First-principles data

GaInZnO4 (R3m, No. 160), Ti_i by DFT (r2SCAN) (remark: the guest may have taken a host atom's site) => Bader charge on Ti for defect charge state q = +4 2.27 e
Co/Si-terminated CoSi2(110) with one Si atom 1.9 Å below the surface replaced by Ru by BEEF-vdW on rescaled rev-vdW-DF2 geometries (remark: the same calculation in rev-vdW-DF2 missed its lab check on pure metals) => ΔE_sub (Ru from Ru(s), Si to Si(s)) 0.91 eV, segregation energy ΔE_seg referenced to a like site 3.8 Å beneath the surface (negative values favour this site) 0.09 eV
Ti2AlC (P63/mmc), O trapped at a vacancy of Al, O next to 3 Ti, including the vacancy's formation, O taken from O2 gas, removed Al referred to the pure element by RPBE on rescaled r²SCAN geometries (remark: not checked against measurements) => E_sol (no ZPE) -1.11 eV, solution energy including r2SCAN zero-point energy -1.08 eV
SiHI2* -> SiI2* + H* on PtSi(011) with Si termination, in the b < a < c setting by harmonic transition-state theory on optB88-vdW//rev-vdW-DF2 (remark: the same calculation in rev-vdW-DF2 missed its lab check on barriers) => log10(k1/s⁻¹), forward step, T = 200 °C 8.2, log10(k1/s⁻¹), forward step, T = 300 °C 9.1, log10(k1/s⁻¹), forward step, T = 400 °C 9.7, 300 °C reverse rate constant per site at unit coverages, log10(k/s⁻¹) 5.8
fluorinated (-111)-oriented slab of monoclinic HfO2 with 18.3 × 10¹⁴ fluorine atoms per cm², ligand transfer F* + BBr3 → Br* + BFBr2, which hands Br to a top Hf atom (originally bonded to 5 F and 3 O), 1.31 nm² slab cell by rev-vdW-DF2//r²SCAN+rVV10 (remark: not checked against measurements; the starting site has a lower form; the surface is metastable, as it has a lower form) => energy of adsorption before the reaction step (negative if bound) -0.34 eV, ΔE (separated reactants → separated products, most stable surface structure found) -0.17 eV
Zr impurity at the coincidence interface of (111)-oriented Cu and (0001)-oriented Ru, one solute per 0.72 nm² of interface, lattice-matched at 13:12 surface cells with a 16.1° twist, mismatch strain of -2.7% and -2.7% taken up by Ru by DFT (PBEsol) (remark: the same calculation in r2SCAN missed its lab check; an idealized interface, with no sites tried inside the Ru; the conductor would break within itself first) => Rice-Wang change in cleavage work per impurity atom (negative when embrittling), impurity left on the Ru side of the cleaved interface 0.26 eV
interstitial O in amorphous In-Ga-Zn-O with an In:Ga:Zn atomic ratio of 1:3:2, site whose q = 0 optimized structure is a peroxide, cation distances 1.96 Å (Ga) and 2.13 Å (Zn) for one O, 1.94 and 2.19 Å (both Ga) for the other by HSE06 (relaxed in HSE06) (remark: a learned potential made the glass; not checked against measurements, and a related check on crystals missed; one site in one model) => E_CBM - E(0/−) 0.63 eV, E_CBM - E(−/2−) 1.52 eV, E(0/2−) - E_VBM 1.72 eV, E(0/−) - E_VBM 2.16 eV, E(−/2−) - E_VBM 1.27 eV
yttrium- and silicon-doped Pca2_1 HfO2 with the two dopants on 12.5% and 6.25% of the cation sites respectively and 3.12% of the O sites vacant for charge compensation, zero stress, single Hf26Y4Si2O62 SQS, single domain, axis 1 ∥ long axis, axis 3 ∥ P (fluorite reference) by hybrid DFT (HSE06) (remark: not checked against measurements; the polar phase is strongly distorted) => elastic modulus C44 59 GPa, elastic modulus C55 36 GPa, elastic modulus C66 73 GPa
gaseous TaHCl, name: chlorohydridotantalum by ωB97M-V//ωB97X-D3(BJ) (remark: the doublet is spin-contaminated, so the true gap may differ much; a ground state's spin is unsure) => ΔE_elec (doublet − quartet) 0.08 eV
CH2NH(ads) → CH2(ads) + NH(ads) on Mo(111) by harmonic transition-state theory on optB88-vdW//rev-vdW-DF2 (remark: the same calculation in rev-vdW-DF2 missed its lab check on barriers) => log10(k1/s⁻¹), forward step, T = 200 °C 4.3, log10(k1/s⁻¹), forward step, T = 300 °C 5.9, log10(k1/s⁻¹), forward step, T = 400 °C 7.0, 300 °C reverse rate constant per site at unit coverages, log10(k/s⁻¹) 0.7, base-10 logarithm of the reactive sticking coefficient at 300 °C 0.0
interstitial H in amorphous In-Ga-Zn-O with an In:Ga:Zn atomic ratio of 1:1:2, 162-atom cell, configuration 2 by r²SCAN + transition-state theory (remark: a learned potential made the glass; the activation energy is too high, to judge by measurements) => common logarithm of the defect's effective diffusion coefficient in cm² s⁻¹, 100 °C, EF = EC, trapping at charge -1 included -15.7, common logarithm of the defect's effective diffusion coefficient in cm² s⁻¹, 200 °C, EF = EC, trapping at charge -1 included -13.0, common logarithm of the defect's effective diffusion coefficient in cm² s⁻¹, 300 °C, EF = EC, trapping at charge -1 included -11.3, common logarithm of the defect's effective diffusion coefficient in cm² s⁻¹, 400 °C, EF = EC, trapping at charge -1 included -10.0
α-cristobalite SiO2(101) slab bearing 4.9 single silanols (≡Si-OH) per square nanometer of surface, band of the O-H stretch of OH bonded to Si (2 modes per cell) at the reacting site before the step O-H* + RuCp2 → O-Ru(C5H5)* + CpH, 1.6 nm² per periodic cell by rev-vdW-DF2 => mean internuclear distance r of the bonds taking part in the stretch 0.976 angstrom
tetragonal ZrO2, Au_i by DD-RSH-CAM (remark: this charge state isn't settled) => shortest Au–O bond length, q = +4 1.96 angstrom, shortest Au–O bond length, q = +3 1.94 angstrom, shortest Au–O bond length, q = +1 2.29 angstrom, shortest Au–O bond length, q = -3 2.32 angstrom
rock-salt MgO with 1 Be for Mg in 16 formula units, (111) film at +1% biaxial strain, space group Cm by DFT (PBEsol) (remark: not checked against measurements) => E(strained) − E(stress-free) 4.0 meV per formula unit, average in-plane stress (tensile positive) 3.5 GPa
amorphous InZnO_x (In/Zn = 1/1), O atom (bonded to 2 In and 1 Zn at 1.91 to 2.05 Å), defect-free, melt-quenched sample 1 by DFT (r2SCAN) (remark: such values missed their lab check; a learned potential made the glass) => electric quadrupole coupling constant C_Q of the O-17 nucleus 5.20 MHz, electric-field-gradient (EFG) asymmetry η 0.77
gaseous PBr3, name: phosphorus tribromide by ωB97M-V//ωB97X-D3(BJ) (remark: not checked against measurements) => adiabatic ionization energy 9.37 eV, vertical electron affinity 0.22 eV, adiabatic electron affinity 1.61 eV, anion VDE 3.60 eV